Computed values

wurtz-stannite CdAg2GeS4 was studied in DFT (PBEsol), where its volume equals 22.3 Å³ per atom. Pt2NiCo2 (space group Amm2) was studied in EAM (force field), where its volume equals 12.4 Å³ per atom.